Simulation summary

amorphous SiO2 with 4.1 OH per nm², band of the skeletal bend at CH bonded to two C (the 2nd highest in wavenumber of 3 such; one mode per cell) at the reacting site after the step O-H* + SiPh(OMe)3 → O-SiPh(OMe)2* + MeOH, 1.5 nm² cell by r2SCAN+rVV10 (remark: one small patch, and a learned potential made the glass; the product may have lower forms) -> contribution of the assigned motion to the band 70 %
Si (001) (2×1 phase, H-capped elsewhere), band of the antisymmetric deformation of SiH3 bonded to Si (mixed with the antisymmetric deformation of SiH3 bonded to Ge; 2 modes per cell) at the reacting site after the step Si2H6(g) → SiH3* + SiH3* (at the two atoms of one dimer (bare Si and bare Ge)), 2.4 nm² surface cell by r2SCAN+rVV10 (remark: the product may have lower forms) -> contribution of the assigned motion to the band 55 %
β-Si3N4(0001) with 6.0 OH and 6.0 NH per nm², band of the torsion of OH bonded to Si (mixed with the bend of NH bonded to two Si; 3 modes per cell), 1.5 nm² cell by r2SCAN+rVV10 (remark: less sure, as it couples to atoms that were held) -> contribution of the assigned motion to the band 56 %